First-principles data

## dipalladium silicide (space group Fm-3m, No. 225), (110) slab, 12.0 Å thick film
LDA results
WF: 5.12 eV
observed: Pd2Si (P-62m): work function = 5.1 eV

## Na (space group Im-3m), (111) surface, 14.5 Å film
PBEsol results
remark: doubtful: the k-mesh, or the interpolation on it, may be too coarse
WF: 2.67 eV
observed: Na (bcc, Im-3m): work function = 2.75 eV

## Ca4Au2Ge (calcium gold germanide) (space group R-3m, No. 166), (10-11) slab, 4.3 Å thick film
r²SCAN+rVV10 results
WF: 2.57 eV

## Mg2CoSn intermetallic (space group P63/mmc, No. 194), (11-20) slab, 8.8 Å thick film
HSE06 results
WF: 4.16 eV

## CaNiGa2 (space group Cmcm), (001) surface, 10.3 Å film
r2SCAN results
WF: 4.15 eV

## SrPd2Sb (space group Pnma), (100) surface, 3.9 Å film
r²SCAN+SOC results
WF: 3.38 eV

## Pd6CuAs (palladium copper arsenide) (space group I4/mmm, No. 139), (100) slab, 10.1 Å thick film
r²SCAN+rVV10 results
WF: 5.04 eV

## BaZn intermetallic, slab model of the (110) surface, about 11 Å thick, with zirconium in place of the outermost barium
PBEsol results
WF: 3.81 eV

## V5Ru2 (space group C2/m), (100) surface, 9.3 Å film
rVV10 results
WF: 4.23 eV

## Rh4Ni3Ge (rhodium nickel germanide) (space group I4/mmm, No. 139), (100) slab, 7.6 Å thick film
r2SCAN results
remark: doubtful
WF: 4.88 eV

## SrZn2AlSi (strontium zinc aluminum silicide) (space group I4mm, No. 107), (100) slab, 6.4 Å thick film
LDA results
WF: 3.33 eV

## Pt2Se3Te, neutral platinum vacancy (V_Pt) (next to 5 Se and 1 Te) in a sheet, 24 atoms per supercell
r²SCAN+D3(BJ) results
remark: doubtful
WF: 5.29 eV

## HfZr2Rh3 intermetallic (space group Immm, No. 71), (010) slab, 8.7 Å thick film
r2SCAN results
WF: 4.14 eV

## Y3Pt intermetallic (space group Pnma, No. 62), (001) slab, 16.1 Å thick film
HISS results
WF: 3.38 eV

## LaCuGe2 (lanthanum copper germanide) (space group Cmcm, No. 63), (001) slab, 6.3 Å thick film
r2SCAN results
WF: 4.06 eV

## ZrNb2WN4 (zirconium niobium tungsten nitride) (space group P3m1, No. 156), (11-20) slab, 7.4 Å thick film
PBEsol results
WF: 3.97 eV

## Mg4La2AuAg intermetallic (space group Amm2, No. 38), (110) slab, 6.0 Å thick film
TM results
WF: 3.53 eV

## LaRhAsF (space group P4/nmm), (101) surface, 10.9 Å film
r2SCAN results
WF: 3.70 eV

## Y2Cr2C3 (yttrium chromium carbide) (space group C2/m, No. 12), (010) slab, 6.7 Å thick film
PBEsol results
WF: 3.63 eV

## NbSe5 (niobium selenide), tellurium-on-selenium substitution (Te_Se) (next to 1 Nb and 2 Se) in a sheet, 1/30 substitution
r2SCAN results
remark: doubtful
WF: 4.43 eV

## SrNiGeN (space group P4/nmm, No. 129), (100) slab, 7.5 Å thick film
r2SCAN results
WF: 2.93 eV

## Ti3MoN2 (titanium molybdenum nitride) (space group C2/m, No. 12), (100) slab, 12.7 Å thick film
PBEsol results
WF: 3.45 eV

## La6Te3SeS2 (space group C2/m, No. 12), (010) slab, 19.3 Å thick film
EV93 results
WF: 2.15 eV

## RhSb3S8 (space group R-3m, No. 166), 2D slab, N = 2 layers
r²SCAN+rVV10 results
WF: 5.24 eV

## Zr6PdTe2 (space group P-62m), (10-10) surface, 20.0 Å film
PBEsol results
WF: 3.71 eV

## RuPt (space group R-3m), (10-11) surface, 9.3 Å film
HSE06 results
WF: 5.27 eV

## Zr3RuZn2 intermetallic (space group P-3m1, No. 164), (10-10) slab, 8.0 Å thick film
r2SCAN results
WF: 3.79 eV

## NbSiC2 (space group Pmn21, No. 31), (100) slab, 9.5 Å thick film
rev-vdW-DF2 results
WF: 4.50 eV

## yttrium pentaphosphide (space group P21/m, No. 11), (001) slab, 15.5 Å thick film
r2SCAN results
WF: 3.88 eV

## Ba4IrCuZn2 intermetallic (space group P-6m2, No. 187), (11-20) slab, 8.9 Å thick film
r2SCAN results
WF: 2.49 eV

## Zr4PtSi (zirconium platinum silicide) (space group P4/mcc, No. 124), (101) slab, 8.3 Å thick film
WC results
WF: 3.25 eV

## SrWGaO5 (strontium tungsten gallium oxide) (space group C2/c, No. 15), (110) slab, 10.3 Å thick film
HSE06 results
WF: 2.53 eV